AuPt2Y3Zn3 in P-62m was studied in r²SCAN, where its reflectance at a wavelength of 450 nm equals 50 %, its reflectance at a wavelength of 550 nm equals 53 %, its reflectance at a wavelength of 633 nm equals 45 % and its reflectance at a wavelength of 650 nm equals 49 %.
BaPdPtSn2 in P4/nmm was studied in r²SCAN, where its reflectance at a wavelength of 450 nm equals 42 %, its reflectance at a wavelength of 550 nm equals 58 %, its reflectance at a wavelength of 633 nm equals 67 % and its reflectance at a wavelength of 650 nm equals 67 %.